Crystal & Space group & Functional & Result \\
\hline
copper scandium telluride (Cu$_3$ScTe$_4$) & P$\bar{4}$3m, No. 215 & r2SCAN+rVV10 & interband ε2 (0.5 eV) 23; interband ε2 (0.75 eV) 16; interband ε2 (1 eV) 6.5; interband ε2 (1.25 eV) 3.3; interband ε2 (1.5 eV) 2.0; interband ε2 (2 eV) 1.2 \\
Y$_6$Bi$_2$TeSe$_3$ & C2/m, No. 12 & r2SCAN+rVV10 & interband ε2 (0.5 eV) 35; interband ε2 (0.75 eV) 16; interband ε2 (1 eV) 9.0; interband ε2 (1.25 eV) 16; interband ε2 (1.5 eV) 8.9; interband ε2 (2 eV) 6.6 \\
YCu$_9$Ga$_2$ intermetallic & I4$_1$/amd, No. 141 & r²SCAN & interband ε2 (0.5 eV) 186; interband ε2 (0.75 eV) 73; interband ε2 (1 eV) 39; interband ε2 (1.25 eV) 20; interband ε2 (1.5 eV) 13; interband ε2 (2 eV) 9.4 \\
LaYGaAl intermetallic & Amm2, No. 38 & r²SCAN & interband ε2 (3 eV) 12; interband ε2 (5 eV) 11 \\
SrAl$_3$ intermetallic & P6$_3$/mmc, No. 194 & r²SCAN & interband ε2 (0.5 eV) 102; interband ε2 (0.75 eV) 87; interband ε2 (1 eV) 56; interband ε2 (1.25 eV) 40; interband ε2 (1.5 eV) 28; interband ε2 (2 eV) 22 \\
scandium telluride (Sc$_3$Te) & P4/mmm, No. 123 & r²SCAN & interband ε2 (3 eV) 11; interband ε2 (5 eV) 7.6 \\
SrMg$_8$Rh$_4$ intermetallic & I4/mmm, No. 139 & r²SCAN & interband ε2 (0.5 eV) 62; interband ε2 (0.75 eV) 38; interband ε2 (1 eV) 24; interband ε2 (1.25 eV) 20; interband ε2 (1.5 eV) 15; interband ε2 (2 eV) 13 \\
lanthanum iridium telluride (La$_2$Ir$_2$Te) & P6$_3$/mmc, No. 194 & r2SCAN+rVV10 & interband ε2 (0.5 eV) 0.43; interband ε2 (0.75 eV) 5.8; interband ε2 (1 eV) 16; interband ε2 (1.25 eV) 20; interband ε2 (1.5 eV) 18; interband ε2 (2 eV) 19 \\
YCo$_3$Zn$_2$ intermetallic & P6/mmm, No. 191 & r²SCAN & interband ε2 (3 eV) 12; interband ε2 (5 eV) 5.7 \\
Rh$_2$ZnSn intermetallic & P4/mmm, No. 123 & r²SCAN & interband ε2 (0.5 eV) 37; interband ε2 (0.75 eV) 24; interband ε2 (1 eV) 20; interband ε2 (1.25 eV) 20; interband ε2 (1.5 eV) 19; interband ε2 (2 eV) 15 \\
La$_2$Y intermetallic & P$\bar{3}$m1, No. 164 & r²SCAN & interband ε2 (3 eV) 8.9; interband ε2 (5 eV) 3.1 \\
GdPd$_2$Al$_3$ intermetallic & P6/mmm, No. 191 & r²SCAN & interband ε2 (0.5 eV) 78; interband ε2 (0.75 eV) 26; interband ε2 (1 eV) 13; interband ε2 (1.25 eV) 11; interband ε2 (1.5 eV) 11; interband ε2 (2 eV) 12 \\